With HISS, we obtain for C on O's site with added F near the interface of amorphous SiO2 on amorphous InGaZnO4 (4.0 Å into the amorphous InGaZnO4 from interface 1) (remark: one site in one model; includes a wider rearrangement of the stack; an unsure charge correction; not checked against measurements) a passivation reaction energy (negative if exothermic) exchanging atoms with F2 molecules (Fermi level at mid-gap of amorphous InGaZnO4) of -2.48 eV and a passivation reaction energy (negative if exothermic) from HF, releasing 1/2 H2 (Fermi level at mid-gap of amorphous InGaZnO4) of 0.56 eV.
With PBEsol on r²SCAN+rVV10 geometries, we obtain for a free-standing (111) slab of polar orthorhombic (Pca21) HfO2 with 6 cation layers (polar axis c, with 1 × (OH⁻ added on the positive face and H⁺ added on the negative face), doped with 1 Si for Hf per 45 Å² cell, dopants in the outermost cation layer at the polarization's negative face) (remark: not checked against measurements; includes a lasting rearrangement of the host) a solution energy (taking up α-cristobalite and giving off monoclinic HfO2) of 0.727 eV per Si.
Calculations on the reaction Al(N(CH3)2)Cl* → AlCl* + N(CH3)2* on Al/Cu-terminated η2-CuAl(001) (axes b < c < a) with r²SCAN+rVV10//rev-vdW-DF2 (remark: the same calculation in rev-vdW-DF2 missed its lab check) yield an activation barrier from the adsorbed reactant of 1.59 eV.
Calculations on Ga-site Be (Be_Ga) in zincblende gallium(III) phosphide (F-43m) (charge state -1) with r²SCAN yield a Bader charge of P (mean over 4 atoms 2.2 Å from the defect's centre) of -1.02 e and a Bader charge of Ga (mean over 12 atoms 3.8 Å from the defect's centre) of 0.79 e.
Calculations on gaseous Mn(OH)(Me-amd) (name: (N,N'-dimethylacetamidinato)(hydroxo)manganese) with binary-encounter-Bethe (BEB) theory on Hartree-Fock orbitals with an ωB97M-V threshold (remark: not checked against measurements; its ionization threshold is unsure) yield a peak total electron-impact ionization cross section of 18.6 Å² and an electron energy at the peak of the ionization cross section of 84 eV.
Calculations on the gas-phase dissociative ionization e⁻ + SeCl(OSiMe3) → SeCl + OSiMe3⁺ (rearranged) + 2 e⁻ with CCSD(T)//ωB97X-D3(BJ) (remark: not checked against measurements) yield a thermochemical threshold energy at 0 K of 8.94 eV.
Calculations on an O atom (neighbours Ga at 1.87 Å (which has 5 O), Ga at 1.93 Å (5 O), Ga at 1.95 Å (5 O)) in amorphous Ga-Zn mixed oxide with a molar Ga-to-Zn ratio of 5:1 (pristine, quenched model 3, 1 eV broadening, energies calibrated against the measured ZnO peak) with r²SCAN with half a core hole (remark: such values missed their lab check; a learned potential made the glass) yield a peak energy of the O K-edge absorption (5th of 5 peaks) of 545.3 eV.
Calculations on a pair made of the H interstitial and Sn-site Zn (H_i–Zn_Sn) in tetragonal rutile stannic oxide (lowest-energy configuration for each charge state) with HSE06 (remark: not checked against measurements) yield a change in formation energy at a hydrostatic volume change of -1.5% (charge -1, Fermi level at the valence band top) of 64 meV, a change in formation energy at a hydrostatic volume change of +1.5% (charge -1, Fermi level at the valence band top) of -71 meV, a change in formation energy at -2% biaxial strain in the (001) plane (charge -1, Fermi level at the valence band top) of 153 meV, a change in formation energy at +2% biaxial strain in the (001) plane (charge -1, Fermi level at the valence band top) of -189 meV, a change in formation energy at -1% strain under uniaxial stress along [100] in the most favourable orientation (charge -1, Fermi level at the valence band top) of 13 meV and a change in formation energy at +1% strain under uniaxial stress along [100] in the most favourable orientation (charge -1, Fermi level at the valence band top) of -23 meV.
Calculations on a pair made of a substitutional S atom and a substitutional Mg atom (S_C–Mg_C) in diamond (carbon) (charge -1, spin 1/2, about Cs symmetry, nucleus: Mg with 9 C at 1.80 to 2.34 Å and 1 S at 2.12 Å, part of the defect, 2.12 Å from the atom with the most spin) with PBEsol on HSE06 geometries (remark: this charge is never the stable one; probably depends on the cell's size) yield a quadrupole coupling eQVzz/h of ²⁵Mg of 31.5 MHz and a net spin on the atom (in its Voronoi cell) of 0.003 electrons.
With r²SCAN, we obtain for an added oxygen atom in amorphous Ti38B25N37 (one simulation box, in the deepest energy well, surrounded by Ti at 1.91, 1.94, 2.05 and 2.07 Å) (remark: a learned potential made the glass) a vibrational frequency of O in the fixed host (lowest of three modes) of 293 cm⁻¹, a vibrational frequency of O in the fixed host (middle of three modes) of 576 cm⁻¹ and a vibrational frequency of O in the fixed host (highest of three modes) of 623 cm⁻¹.
With r²SCAN, we obtain for F on O's site in amorphous In-Ga-Zn oxide (In:Ga:Zn = 1:3:2) (at an O site originally bonded to Ga at 1.85 Å, Ga at 1.87 Å, Ga at 1.89 Å, Fermi level at the conduction band minimum, against ½F2 and ½O2) (remark: a learned potential made the glass; not checked against measurements; one site in one model) a formation energy (charge +1) of 0.50 eV.
Calculations on one CO2 molecule on free-standing monolayer h-BN with a 13-atom hole (the three rings about one B) whose 9 rim atoms each carry one H with rev-vdW-DF2 on r²SCAN+rVV10 geometries (remark: r2SCAN+rVV10 missed its lab check on the few such cases measured; partly strain, at r2SCAN+rVV10's lattice constant) yield a barrier to pass through the sheet from its physisorption well of 0.070 eV.
Calculations on gaseous SiMe(OEt)2 (name: diethoxo(methyl)silicon) with G0W0@ωB97X-D3(BJ)//ωB97X-D3(BJ) (remark: not checked against measurements) yield a binding energy of occupied level 13 (counted from the highest, with levels of like energy grouped) of 14.3 eV, a binding energy of occupied level 14 (counted from the highest, with levels of like energy grouped) of 14.4 eV, a binding energy of occupied level 15 (counted from the highest, with levels of like energy grouped) of 14.7 eV, a binding energy of occupied level 16 (counted from the highest, with levels of like energy grouped) of 16.2 eV, a binding energy of occupied level 17 (counted from the highest, with levels of like energy grouped) of 16.4 eV and a binding energy of occupied level 18 (counted from the highest, with levels of like energy grouped) of 16.7 eV.
Calculations on a pair made of the C self-interstitial and C-site S (C_i–S_C) in 4H-silicon carbide (P6_3mc) (4H polytype, charge +1, spin 1/2, on the hexagonal site of C, about C1 symmetry, nucleus: Si with 3 C at 1.80 to 1.85 Å and 1 S at 2.19 Å, 2.31 Å from the atom with the most spin) with PBEsol on HSE06 geometries yield a net spin on the atom (in its Voronoi cell) of 0.045 electrons.
With binary-encounter-Bethe (BEB) theory on G0W0 levels//ωB97X-D3(BJ), we obtain for gaseous SnH2(NMe3) (name: dihydrido(trimethylamine)tin) (remark: not checked against measurements) an electron-impact ionization rate coefficient (Maxwellian electrons, kT = 2 eV) of 1.4e-15 m³/s, an electron-impact ionization rate coefficient (Maxwellian electrons, kT = 3 eV) of 7.3e-15 m³/s, an electron-impact ionization rate coefficient (Maxwellian electrons, kT = 5 eV) of 3.5e-14 m³/s and an electron-impact ionization rate coefficient (Maxwellian electrons, kT = 10 eV) of 1.4e-13 m³/s.
With HSE06 ΔSCF on r²SCAN geometries, we obtain for a pair made of O-site N and O-site F (N_O–F_O) in hexagonal lanthanum(III) oxide (P-3m1) (charge 0, on the O site with 6 La at 2.73 Å and the O site with 4 La at 2.37 to 2.45 Å, atom: F with 6 La at 2.75 to 2.87 Å, 5 O at 3.03 to 3.08 Å and 1 N at 3.18 Å, part of the defect) (remark: such values missed their lab check, which had only other elements) a core-level F 1s binding-energy shift (relative to F on O's site at charge +1) of -0.19 eV.
Calculations on Si-site La (La_Si) in orthorhombic iridium monosilicide (Pnma) with optB86b-vdW on r²SCAN geometries (remark: not checked against measurements; may not be converged with the cell's size) yield a solution energy (against bulk La and bulk Si) of 2.70 eV.
With r²SCAN+rVV10, we obtain for ZrS2 (P-3m1) (1T polytype, in tension along [0001], other stresses relaxed) a volume change (at 12.5% tensile strain) of 12.2 % and a volume change (at 15% tensile strain) of 14.7 %.
With PBEsol ΔSCF on r²SCAN+rVV10 geometries, we obtain for a surface Si atom (bonded to 3 Si, and to F of the adsorbate; 0.3 Å above the adsorbate-free surface's top heavy atom) beside reacted HF (split into F (on Si) and H (on Si)) on bare 2×2 adatom–rest-atom reconstructed (111) face of Si (0.65 nm⁻² coverage) (remark: the real surface's full reconstruction is left out; other products may be lower) a core-level Si 2p3/2 binding energy (from the vacuum level of the adsorbate-free surface, calibrated to one measured line) of 105.59 eV and a core-level Si 2p3/2 binding-energy shift (relative to the substrate's own line) of 1.36 eV.
With DD-r²SCAN, we obtain for Ga-site Sb (Sb_Ga) in monoclinic gallia (Ga sublattice position coordinated by 6 O atoms, mean separation 2.00 Å, total spin magnetization 0 μB (charge state +2), 1 μB (charge state +1)) (remark: one charge is never the lowest (negative U); the host also self-traps holes; such values missed their lab check) an emission width at 0 K (hole capture at charge +1) of 0.70 eV.
Calculations on Hf(NMe2)4 adsorbed on β-Si3N4(10-10) with 4.5 NH2 and 4.5 NH per nm² (coverage 0.76 per nm², intact) with rev-vdW-DF2//r²SCAN+rVV10 (remark: not checked against measurements) yield an adsorption energy (negative if bound) of -0.92 eV.
Calculations on a Zn atom (bonded to 4 O; 4.00 Å from the defect) at an O vacancy (charge +2; the missing O was bonded to 1 Ga and 2 Zn; nearest metals Zn at 1.8 Å, Ga at 2.4 Å, Zn at 2.5 Å, Zn at 2.7 Å and Ga at 2.8 Å) in In-Ga-Zn oxide (amorphous, 1:3:6 metal atomic ratio) with HSE06 on r²SCAN geometries (remark: such values missed their lab check; a learned potential made the glass; includes a lasting rearrangement of the glass) yield a quadrupole coupling C_Q of ⁶⁷Zn of -24.5 MHz.
With DD-r²SCAN, we obtain for a pair made of Mg-site Sc and O-site N (Sc_Mg–N_O) in B1 magnesia (lowest-energy configuration for each charge state) (remark: the pair may not be bound; not checked against measurements) a transition level above valence band (+2/+1) of 1.39 eV, a pressure coefficient of the transition level's height above the valence band (+2/+1) of -21 meV/GPa and a pressure coefficient of the transition level's depth below the conduction band (+2/+1) of 85 meV/GPa.
With RPBE//rev-vdW-DF2, we obtain for the reaction Ru(cymene)(chd)* → Ru(cymene)* + chd* on Ru(0001) precovered with 5.7 CO per nm² (1.59 nm² cell, chd: 1,3-cyclohexadiene, cymene: p-cymene) (remark: the barrier may be too high, as the path starts above the reactants' lowest state; the path may rise further; only an estimate, as no saddle converged; the reactant is unbound in this method, so this means little) an activation barrier from the adsorbed reactant of 1.83 eV.